compound; symmetry; system; method; remark; surface energy γ [J/m2]; experiment
(010) Pt3NiSi4 surface; P2_1/m, #11; 3.5 Å film; PBEsol; -; 1.5; -
(11-20) CuPt-type GaAs0.5Sb0.5 surface; -; 10.4 Å film; PBEsol; -; 0.6; -
(110) Nb2Cr2CN surface; P4mm, #99; 8.6 Å film; SevenNet-l3i5 (machine-learned potential); -; 2.0; -
(110) zincblende GaP surface; F-43m, #216; 15.4 Å film; rSCAN; doubtful: it includes the strain energy of another functional's geometry; 0.9; surface energy = 1.5 J/m² (single crystal, (110) face, indentation bend fracture)
(110) W2MoSi6 surface; Fmmm, #69; 3.9 Å film; MACE-MPA-0 (machine-learned potential); -; 2.2; -
(100) MnP-type NiSi surface; Pnma, #62; 10.2 Å film; PBE; doubtful: it includes the strain energy of another functional's geometry; 2.2; -
(101) phi-AgIn2 surface; -; 11.2 Å film; PET-MAD-S 1.6 (machine-learned potential); -; 0.6; -
(110) CsCl-type MgPd surface; -; 9.0 Å film; MACE-MPA-0 (machine-learned potential); -; 1.1; -
(11-20) γ-MoC surface; -; 5.8 Å film; LDA; -; 4.0; -
AgInSSe; R3m; (11-20) surface, 5.8 Å film; PBEsol; -; 0.7; -
(11-20) Ge3Si2C surface; P3m1, #156; 7.4 Å film; PBE+D3; doubtful: it includes the strain energy of another functional's geometry; 1.0; -
(010) Cu2Al3 surface; C2/m, #12; 8.7 Å film; PBE+D3(BJ); doubtful: it includes the strain energy of another functional's geometry; 1.6; -
(111) CaF2-type CoSi2 surface; -; 15.3 Å film; MACE-MPA-0 (machine-learned potential); -; 1.5; -
(001) HfTa2Si6 surface; C222, #21; 19.9 Å film; LDA; doubtful: it includes the strain energy of another functional's geometry; 2.7; -
(11-20) δ1-MoN surface; -; 5.7 Å film; r2SCAN; doubtful: it includes the strain energy of another functional's geometry; 2.0; -
(010) InAlO3 surface; Cc, #9; 9.1 Å film; RPBE; doubtful: it includes the strain energy of another functional's geometry; 1.1; -
(11-20) Ba2HF3 surface; R3m, #160; 8.7 Å film; PBEsol; -; 0.4; -
CuPt-ordered InGaAs2; R3m; (11-20) surface, 4.2 Å film; MS2; doubtful: it includes the strain energy of another functional's geometry; 0.5; -
(11-20) CoCu surface; R-3m, #166; 7.4 Å film; EAM (force field); -; 2.0; -
(001) ordered PdGe0.5Si0.5 surface; P2_1, #4; 16.1 Å film; PBE; doubtful: the cells may differ in a second way, such as a distortion that only some of them made, so their differences needn't come from the stated change; 0.7; -
(11-20) LiBaBi surface; P-6m2, #187; 7.3 Å film; PBE; doubtful: it includes the strain energy of another functional's geometry; 0.6; -
(10-11) BaMg2Sb2 surface; P-3m1, #164; 7.4 Å film; PET-OMat-S (machine-learned potential); -; 0.6; -
(010) ZrTa surface; Cmmm, #65; 9.5 Å film; r2SCAN+D3(BJ)-ATM+SOC; -; 1.9; -
(111) ThTl3 surface; Pm-3m, #221; 11.0 Å film; r2SCAN+SOC; doubtful: it includes the strain energy of another functional's geometry; 0.7; -